Sr2DyPuO6 (P21/c) by r2SCAN+U → average Sr Bader charge 1.61 e, average Dy Bader charge 2.17 e, average Pu Bader charge 2.57 e, average O Bader charge -1.33 e
TbH3 (Fm-3m) by r2SCAN meta-GGA → average Tb Bader charge 1.86 e, average H Bader charge -0.62 e
Sr5AuZn4 (P4/mmm) by r2SCAN meta-GGA → average Sr Bader charge 1.25 e, average Au Bader charge -1.45 e, average Zn Bader charge -1.20 e
trigonal ordered Rb1.5Li0.5ZnF4 (P-3m1) by r2SCAN meta-GGA → average Rb Bader charge 0.91 e, average Li Bader charge 0.93 e, average Zn Bader charge 1.43 e, average F Bader charge -0.81 e
orthorhombic Tl2CuHgBr5 (Cmc21) by r2SCAN+rVV10 → average Tl Bader charge 0.69 e, average Cu Bader charge 0.54 e, average Hg Bader charge 0.75 e, average Br Bader charge -0.53 e
Lu(CH3ON)2(HCO2)3 (C2) by r2SCAN meta-GGA → average N Bader charge -1.33 e, average H Bader charge 0.26 e, average Lu Bader charge 2.34 e, average C Bader charge 1.66 e, average O Bader charge -1.29 e
FeZn3 (Pm-3m) by r2SCAN meta-GGA → average Fe Bader charge 0.11 e, average Zn Bader charge -0.04 e
orthorhombic Sr2AuTe (Cmcm) by r2SCAN+rVV10 → average Sr Bader charge 1.42 e, average Au Bader charge -1.35 e, average Te Bader charge -1.49 e
monoclinic Tl2TcBr2F4 (C2/m) by r2SCAN+rVV10 → average Tl Bader charge 0.82 e, average Tc Bader charge 2.10 e, average Br Bader charge -0.48 e, average F Bader charge -0.70 e
tetragonal Ni6AlGe (P4/mmm) by r2SCAN meta-GGA → average Ni Bader charge -0.36 e, average Al Bader charge 2.02 e, average Ge Bader charge 0.16 e
tetragonal Ti4CrIn3 (P4/mmm) by r2SCAN meta-GGA → average Ti Bader charge 0.89 e, average Cr Bader charge -0.99 e, average In Bader charge -0.86 e
rhombohedral AcSb5O12 (R-3m) by r2SCAN meta-GGA → average Ac Bader charge 2.38 e, average Sb Bader charge 2.68 e, average O Bader charge -1.31 e
C14H15BrO4S (P-1) by r2SCAN+rVV10 → average C Bader charge 0.18 e, average H Bader charge 0.07 e, average O Bader charge -1.22 e, average S Bader charge 1.38 e, average Br Bader charge -0.11 e
triclinic K4U5O15(TeO3)2 (P-1) by r2SCAN meta-GGA → average K Bader charge 0.88 e, average U Bader charge 3.04 e, average Te Bader charge 2.37 e, average O Bader charge -1.12 e
orthorhombic MgPt3O6 (Cmmm) by r2SCAN meta-GGA → average Mg Bader charge 1.77 e, average Pt Bader charge 1.39 e, average O Bader charge -0.99 e
EuCu2Sn2 (C2/m) by r2SCAN meta-GGA → average Eu Bader charge 1.35 e, average Cu Bader charge -0.40 e, average Sn Bader charge -0.28 e
monoclinic Ti3Ta2Nb2 (C2/m) by r2SCAN meta-GGA → average Ti Bader charge 0.66 e, average Ta Bader charge -0.78 e, average Nb Bader charge -0.21 e
Sc3Cu3GeSi2 (P-62m) by r2SCAN meta-GGA → average Sc Bader charge 1.54 e, average Cu Bader charge -0.36 e, average Ge Bader charge -0.93 e, average Si Bader charge -1.30 e
tetragonal HoAgSe2 (I41md) by r2SCAN meta-GGA → average Ag Bader charge 0.39 e, average Ho Bader charge 1.92 e, average Se Bader charge -1.16 e
orthorhombic CsH2Te (Cmcm) by r2SCAN+rVV10 → average Cs Bader charge 0.78 e, average H Bader charge -0.02 e, average Te Bader charge -0.73 e
triclinic SrCuF6 (P-1) by r2SCAN meta-GGA → average Sr Bader charge 1.78 e, average Cu Bader charge 1.82 e, average F Bader charge -0.60 e
β-Mo2N by r2SCAN meta-GGA → average Mo Bader charge 0.78 e, average N Bader charge -1.57 e
orthorhombic Cd2OSe (Cmc21) by r2SCAN meta-GGA → average Cd Bader charge 1.04 e, average O Bader charge -1.20 e, average Se Bader charge -0.88 e
orthorhombic ZrTi3Zn (Cmcm) by r2SCAN meta-GGA → average Zr Bader charge 0.68 e, average Ti Bader charge 0.31 e, average Zn Bader charge -1.61 e